When the band of the O-H stretch of hydrogen-bonded OH bonded to Si (one mode per cell) at the reacting site after the step O-HfCl3* + MeNH2 → O-HfCl2(NHMe)* + HCl (earlier: HfCl4 binds at O-H and loses Cl as HCl) on α-cristobalite SiO2(101) surface with 4.9 single silanol groups per nm² (1.6 nm² surface cell) is calculated with r2SCAN+rVV10 (remark: such values missed their lab check in r2SCAN+rVV10; the product may have lower forms; rough for a hydrogen-bonded group), the 0→1 transition wavenumber (Morse oscillator estimate) is 2780 cm^-1.